formula & space group & functional & ΔH$_{f}$ [eV/atom] \\
\hline
Ca$_{4}$ZrN$_{3}$ & P2$_{1}$/m & DFT (r2SCAN) & -1.2 \\